PBE+D3(BJ) run on lithium hydroxide (P4/nmm), uniaxial [100] strain of +1.5% (remark: doubtful) finished: smallest first-neighbour distance of hydrogen = 0.970 Å, longest center-to-vertex distance in the H coordination polyhedron = 0.970 Å
rVV10 run on CoPbH3 (Cmcm) (remark: doubtful) finished: smallest first-neighbour distance of hydrogen = 0.898 Å
DFT-PBE run on beta-divanadium hydride (C2/m) finished: smallest first-neighbour distance of hydrogen = 1.799 Å, longest center-to-vertex distance in the H coordination polyhedron = 1.799 Å
DFT-PBEsol run on monoclinic cesium hydrogen sulfate finished: smallest first-neighbour distance of hydrogen = 1.077 Å, longest center-to-vertex distance in the H coordination polyhedron = 1.077 Å